First-principles data

optB86b-vdW run on HfNbCSn, (10-10) film, about 8 Å thick, with Pb for the outermost Sn finished: work function = 3.90 eV
r2SCAN meta-GGA run on CsMnBiCl6 in P312, #149, neutral Cl interstitial, 27-atom cell finished: largest shift of a host atom = 1.073 Å
PBEsol+U+SOC run on rutile SnO2 in P42/mnm, Cr substituting for Sn, 1 in 8 finished: net spin moment of the cell = 1.999 μB, largest spin moment on one atom = 2.229 μB, largest orbital moment on one atom, in size = 0.035 μB
r2SCAN meta-GGA run on CsCl-type TiRu, As substitutional on Ti, 1 in 16 finished: density of states within about 0.4 eV of the Fermi level = 0.253 states/eV per atom
HSE06 hybrid DFT run on Hg5ZnSeTe5 in P1, neutral Hg vacancy (site 2 of 5), 36-atom cell finished: calculated widest gap near the Fermi level = 0.316 eV, calculated gap between filled and empty levels = 0.000 eV
AM05 run on BaCuBiSe3 in P21/m (remark: doubtful) finished: hole mass (harmonic mean over directions) = 1.320 m_e
DFT (PBEsol) run on ZrIrSn in P-62c, #190, In substitutional on Sn, 1 in 12 finished: density of states within about 0.4 eV of the Fermi level = 0.387 states/eV per atom
r²SCAN+rVV10 run on MgIn2Se4 in Fd-3m, #227, neutral Se interstitial, 28-atom cell, from the pure elements finished: formation energy = 1.51 eV
HISS run on NiCl2 in P63mc, #186 finished: net magnetic moment = 0.67 μB/atom
SevenNet-0 (machine-learned potential) run on Sc6ZnSb2 in P-62m, #189 finished: formation energy = -0.65 eV/atom
MACE-MPA-0 (machine-learned potential) run on YScN2 in Cmmm, P substituting for N (site 4 of 4), 1 in 24 finished: substitution energy = 2.28 eV
DFT (PBEsol) run on HoRu2Ge2 in I4/mmm, #139 finished: net magnetic moment = 0.74 μB/atom